Calculated properties

According to r2SCAN meta-GGA, Sc6PdGa3 (P21/m) has a NN Sc–Pd separation of 2.72 Å, a NN Sc–Ga separation of 2.75 Å and a shortest Sc–Sc bond length of 2.98 Å.
According to r2SCAN meta-GGA, ScZr2Pd (I4/mmm) has an incompressibility of 100 GPa.